Within transition-state theory on r2SCAN+rVV10, aniline adsorbed on amorphous MoO₃ with 4.1 × 10¹⁴ OH/cm² (model of Mo native oxide) (at a gas pressure of 10 Pa, in a 1.46 nm² simulation cell) (remark: not checked against measurements; an electron probably moves on adsorption; one patch of a glass that a learned potential made; the adsorbed molecule is an ion) is found to have a log10 of the equilibrium fractional coverage by the intact molecule, ignoring reactions (250 °C) of -2.3.
Bi-substituted SiGe (F-43m, Si-site dopant fraction 6.25%, dopant concentration 1.5×10²¹ cm⁻³) (neutral dopants arranged periodically in an ordered alloy, fixed undoped r2SCAN cell, without spin-orbit interaction) was studied in HSE06 on r2SCAN geometries (remark: not checked against measurements), where its energy of the conduction valley at L relative to the band edge (undoped host) equals 0.426 eV and its change on doping in the energy of the conduction valley at L relative to the band edge equals 0.040 eV.
bond cleavage in P2* to give 2 P* at the IrSi(011) surface terminated by Si atoms (Miller indices for b < a < c) was studied in RPBE//rev-vdW-DF2, where its activation barrier from the adsorbed reactant equals 0.87 eV.
Within LC-ωPBE-D3(BJ)/SMD//B3LYP-D4, the aqueous Al(OH)F(H₂O)-OAl(OH)₂(H₂O) + H₃PO₄ reaction (Al–O cleavage, Al₂O₃ cluster model) (plus 3 explicit H2O, etchant conc. 1 M, route beginning with attachment of the incoming group to the metal) (remark: this method missed its lab check; the change with temperature is unreliable; the metal has fewer neighbors than in many solids, so may react far more easily than its film; the metal may hold too few waters; ωB97M-V's barriers on metals are below measured ones; forms with a further bridge, which can be much lower, were left out) is found to have a log10 of the Eyring rate per bond in s⁻¹ (80 °C, 1 mol/L of etchant) of 6.3 and a log10 of the Eyring rate per bond in s⁻¹ (160 °C, 1 mol/L of etchant) of 7.7.
A nitrogen vacancy in wurtzite GaN (space group P6₃mc) (charge +2, spin 1/2, about C3v symmetry, nucleus: Ga with 4 N at 1.93 to 1.98 Å, 3.05 Å from the atom with the most spin, mean of 6 alike) was studied in r2SCAN on HSE06 geometries (remark: this charge is never the stable one; rough, as it's sensitive to the k-mesh; the isotropic part lacks core polarization; in a test radical the isotropic part was over 25% off the all-electron value), where its isotropic ⁶⁹Ga hyperfine coupling a equals 22.9 MHz and its axial ⁶⁹Ga hyperfine coupling b (A∥ = a + 2b) equals 1.55 MHz.
the aqueous reaction Si(NHSiH₃)₃-NH₂ + H₃PO₄ + H₃O⁺ (Si–N cleavage, silicon nitride cluster model) (3 more waters included explicitly, 1 mol dm⁻³ etchant with its components already associated, proceeds associatively) was studied in ωB97M-V/C-PCM//B3LYP-D4 (remark: this method missed its lab check), where its Gibbs energy of the reactant complex relative to the separated reactants (25 °C) equals -3.1 kJ/mol, its Gibbs energy of the first intermediate relative to the separated reactants (adduct, 25 °C) equals -14.0 kJ/mol, its Gibbs energy of the second transition state relative to the separated reactants (H transfer, 25 °C) equals -13.8 kJ/mol, its Gibbs energy of the second intermediate relative to the separated reactants (adduct, 25 °C) equals -48.0 kJ/mol, its Gibbs energy of the third transition state relative to the separated reactants (Si-N breaks, 25 °C) equals -37.7 kJ/mol and its Gibbs energy of the product complex relative to the separated reactants (25 °C) equals -97.5 kJ/mol.
The reaction [CH3S]* + Hf(NMe2)4 → NMe2* + [CH3S]Hf(NMe2)3 (Hf(NMe2)4 = tetrakis(dimethylamido)hafnium) at a full inhibitor layer of methanethiol (bound by MeSH → CH3S* + ½ H2; 6.1 per nm²) on clean Cu(111) surface (slab cell with a surface area of 1.48 nm²) was studied in optB88-vdW//r2SCAN+rVV10 (remark: not checked against measurements), where its reaction energy (from the separated reactants to the adsorbed products) equals 1.13 eV.
Within r2SCAN+rVV10, tricarbonyl(1,3-cyclohexadiene)ruthenium adsorbed on W(110), with half a layer of O in threefold hollows (2×1) (intact molecule, surface coverage 0.88 nm^-2) (remark: a bond of the surface opens) is found to have a shortest bond from adsorbate Ru to surface W of 2.90 Å, a shortest bond from adsorbate C to surface W of 2.10 Å, a shortest bond from adsorbate O to surface W of 2.16 Å, a largest change in Ru-C bond length on adsorption of 0.130 Å, a largest change in C-O bond length on adsorption of 0.125 Å and a largest change in C-C bond length on adsorption of -0.022 Å.
the reaction Ti(CH3)* + H* → Ti* + CH4* on Si-terminated C49-TiSi2(021) (axes a < c < b) was studied in harmonic transition-state theory on r2SCAN+rVV10//rev-vdW-DF2 (remark: the same calculation in rev-vdW-DF2 missed its lab check on barriers; the saddle is only one stage's, and another may be higher; DFT didn't follow the whole path), where its log10 of the forward rate constant in s⁻¹ (200 °C, per site at unit coverages) equals 3.1, its log10 of the forward rate constant in s⁻¹ (300 °C, per site at unit coverages) equals 5.1, its log10 of the forward rate constant in s⁻¹ (400 °C, per site at unit coverages) equals 6.4 and its log10 of the backward rate constant in s⁻¹ (300 °C, per site at unit coverages) equals 6.1.
Within DFT (LDA), ZrO₂:Si,Ce (6.25 and 6.25 cat%, respectively) in the monoclinic P21/c phase (cell and ions relaxed to zero stress, single Zr₂₈Si₂Ce₂O₆₄ SQS cell) (remark: the monoclinic phase is strongly distorted) is found to have a mean static permittivity (at fixed strain) of 19.6, a lowest principal static permittivity (at fixed strain) of 17.4, a middle principal static permittivity (at fixed strain) of 19.5 and a highest principal static permittivity (at fixed strain) of 22.0.
Within r2SCAN ΔSCF on r2SCAN+rVV10 geometries, a Si atom (bonded to 2 H, and to 2 Ni of the surface) of intact adsorbed SiH2I2 on clean NiAl(110) surface (at a coverage of 1.08/nm²) (remark: its lab check passed, but had no case like this; partly dissociated, with a bond stretched by over 18%) is found to have a core-level Si 2p3/2 binding energy (from the Fermi level, calibrated to one measured line) of 100.17 eV.
Dichlorodimethylsilane adsorbed on amorphous SiO₂ surface bearing 4.1 OH groups per nm² (slab cell with a surface area of 1.45 nm²) was studied in r2SCAN+rVV10 (remark: one patch of a glass that a learned potential made; the slab has a lower form), where its shortest distance from the molecule's Cl to the surface's H equals 2.38 Å and its net Bader charge of the adsorbed molecule equals 0.03 e.
Within optB88-vdW//rev-vdW-DF2, the ligand dissociation step AlH₂(Me-amd)(ad) → AlH₂(ad) + Me-amd(ad) on iridium (111) (Me-amd: N,N'-dimethylacetamidinate) (remark: this method puts whole depositions too far uphill; a bond is so stretched that an adsorbate may be little more than its pieces) is found to have a reaction energy (each species adsorbed separately) of 0.44 eV.
An In atom (bonded to 4 O at 2.04 to 2.12 Å; 6.2 Å into the amorphous In3GaZn2O8 from the interface) in a stack of amorphous HfO2 on amorphous In3GaZn2O8 was studied in PBEsol ΔSCF on HSE06 geometries (remark: atoms' shifts narrowly missed their lab check; one small model of the interface), where its core-level In 3d binding-energy shift (relative to the mean line inside the amorphous In3GaZn2O8) equals -0.08 eV, its initial-state part of the In 3d shift (relative to the mean line inside the amorphous In3GaZn2O8) equals -0.09 eV and its final-state (screening) part of the In 3d shift (relative to the mean line inside the amorphous In3GaZn2O8) equals 0.01 eV.
Within r2SCAN+rVV10, the reaction Hf(NMe2)4 → Hf(NMe2)3* + NMe2* (dissociative adsorption) on InP(110) clean surface (lateral cell area of 1.47 nm²) (remark: the saddle may be that of another motion) is found to have a zero-point correction to the activation barrier (from the adsorbed state) of -0.04 eV and a zero-point correction to the transition-state energy (relative to the separated reactants) of 0.01 eV.
Within DFT-r2SCAN, a Zn atom (bonded to 4 O; 2.62 Å from the defect) at interstitial H (charge -1; as H on metal; nearest metals Zn at 1.7 Å, Zn at 1.7 Å, Zn at 2.6 Å, Ga at 2.6 Å and Zn at 3.4 Å) in amorphous GaZnO_x (Ga/Zn = 1/2) (remark: such values missed their lab check; a learned potential made the glass; usually not the lowest form at this charge) is found to have a quadrupole coupling C_Q of ⁶⁷Zn of -32.8 MHz and a field-gradient asymmetry η of 0.72.